formula & system & theory & remark & In 3d5/2 binding energy (referenced to the vacuum level of the adsorbate-free surface, calibrated to one measured line) [eV] \\
\hline
clean InP(110) slab & surface In atom (bonded to 3 P, and to Cl of the adsorbate; 0.2 Å below the adsorbate-free surface's top heavy atom) beside reacted SiH2Cl2 (split into ClH2Si (on P) and Cl (on In)), surface coverage 0.68 nm⁻² & HSE06 ΔSCF on r2SCAN+rVV10 geometries & its lab check passed, but had no case like this; its calibration, in a metal, may not carry over; other products may be lower & 449.27 \\
surface-hydroxylated bixbyite-structured In2O3(111) bearing 3.4 bridge-bonded OH per nm² & surface In atom (bonded to 5 O, and to N of the adsorbate; 1.3 Å below the adsorbate-free surface's top heavy atom) beside the adsorbed product of the step O-H* + SiH2(NEt2)2 → O-SiH2(NEt2)* + HNEt2, surface coverage 0.56 nm⁻² & r2SCAN ΔSCF on r2SCAN+rVV10 geometries & its lab check passed, but had no case like this; its calibration, in a metal, may not carry over; the product may have lower forms & 448.45 \\